Simulation summary

r2SCAN+rVV10 on rescaled rev-vdW-DF2 geometries predicts that substitutional Pt at a site 2.5 Å below the Cu(110) surface (remark: the same calculation in rev-vdW-DF2 missed its lab check on pure metals; run without spin, though it may be magnetic) has a substitution energy E_sub (Pt on the Cu site, elemental solid reference states) of -0.46 eV and a solute segregation energy (zero at the corresponding site 3.7 Å deep, negative where this site is more stable) of 0.19 eV. HSE gives the (Oᵢ + Nᵢ) complex in 4H-SiC (P6₃mc, #186) (4H polytype, charge 0, spin 1/2, about Cs symmetry, nucleus: Si with 4 C at 1.84 to 1.89 Å, 2.67 Å from the atom with the most spin, mean of 2 alike) (remark: this charge is never the stable one; the isotropic part lacks core polarization) a ²⁹Si Fermi contact term of -88.3 MHz and an axial component b of the ²⁹Si hyperfine tensor (A∥ = a + 2b) of -15.9 MHz. detailed balance with unit sticking on rev-vdW-DF2 predicts that EtCpH adsorbed on Si-terminated NiSi2(111) (EtCpH: 1-ethylcyclopentadiene) (remark: this method missed its lab check on binding energies) has a common logarithm of the desorption rate coefficient k_des in s⁻¹ at 200 °C of 4.0, a common logarithm of the desorption rate coefficient k_des in s⁻¹ at 300 °C of 6.6 and a common logarithm of the desorption rate coefficient k_des in s⁻¹ at 400 °C of 8.3. ωB97X-D3(BJ) predicts that gaseous MnH(CO)2⁺ (sextet, cation of: dicarbonylhydridomanganese) has a r(Mn-H) of 1.623 Å, a manganese–carbon distance (centre to ligand) of 2.334 Å, an angle subtended at Mn by two C atoms of 104 deg and an angle subtended at Mn by C and H of 128 deg. GGA-PBEsol gives the band of the rock of SiH2 bonded to two Si (the lower in wavenumber of 2 such; one mode per cell) at the reacting site before the step H* + H* → H2(g) (with both atoms from the first of two neighbouring top atoms that aren't dimerised (SiH-H and SiH-H); each site atom also has an outer H) on H-capped (001) face of silicon with 2×1 periodicity (simulation cell of 2.4 nm²) (remark: not checked against measurements; less sure, as it couples to atoms that were held) an IR intensity per cell from the dynamic dipole normal to the surface of 0.0 km/mol. RPBE//rev-vdW-DF2 predicts that the reaction CH3C(CH)O* + O* → CH3C(C)O* + OH* on Ni(111) (remark: not checked against measurements) has an energy change of the surface reaction, each species adsorbed on its own of 0.23 eV. rev-vdW-DF2 on r2SCAN+rVV10 geometries gives a lone Pd atom on a free-standing graphene membrane with a 21.8° tilt grain boundary consisting of pentagons and heptagons (remark: the same calculation in r2SCAN+rVV10 missed its lab check) an Eb at the lowest-energy site, relative to the free atom (positive = bound) of 1.55 eV, an ETS − E_free atom for penetration through the sheet of 4.84 eV, an energy at the most stable site relative to an adatom on the pristine sheet of -0.25 eV and an energy difference between the penetration transition state and an adatom on the pristine sheet, positive if the transition state is higher of 6.14 eV. r2SCAN + Boltzmann transport with a constant mean free path predicts that InNi₂Lu₂ (P4/mbm, #127) (after r2SCAN structural relaxation) (remark: not checked against measurements) has a Δρ⊥/ρ0 (orbital, averaged over three axes, Bλ = 100 T·nm) of 3.0 %, a Δρ⊥/ρ0 (orbital, averaged over three axes, Bλ = 1000 T·nm) of 68 %, an orbital Δρ∥/ρ0 averaged over three axes at Bℓ = 100 T·nm of 0.79 % and an orbital Δρ∥/ρ0 averaged over three axes at Bℓ = 1000 T·nm of 11 %. RPBE//rev-vdW-DF2 predicts that the reaction Ta(N(CH3)2)2N* → Ta(N(CH3)2)N* + N(CH3)2* on N-terminated ε-TaN(10-11) has a barrier height from the adsorbed reactant to the transition state of 0.97 eV. r2SCAN+rVV10//rev-vdW-DF2 predicts that CH₃CH₂CH₂C_ads → CH₃CH₂CHC_ads + H_ads on silicon-terminated tetragonal WSi₂(112) (remark: the same calculation in rev-vdW-DF2 missed its lab check) has a barrier height from the adsorbed reactant to the transition state of 1.17 eV. r2SCAN+rVV10 gives an Al atom (bonded to 3 N, and to O of the surface) of intact adsorbed Al(NMe2)3 on amorphous Al₂O₃ with 7.2 OH groups/nm² (at a coverage of 0.90/nm²) (remark: one small patch, and a learned potential made the glass; the surface is metastable, as it has a lower form; at best metastable, as a reacted form is lower; a bond of the surface opens) a min. Al-N bond distance of 1.81 Å, a maximum Al–N bond length of 2.01 Å, an Al(adsorbate)-O(surface) bond distance of 1.87 Å and a vertical offset Δz from the highest non-H atom of the pre-adsorption surface of 1.0 Å. CCSD(T)//ωB97X-D3(BJ) gives the gas-phase dissociation MePO3H2 → CH2P(O)(OH)2 + H (parent molecule: methylphosphonic acid) (remark: not checked against measurements) a dissociation energy at 0 K of 4.41 eV.